* CsRbPt (space group F-43m): HSE06 calculated VBM–CBM gap 2.17 eV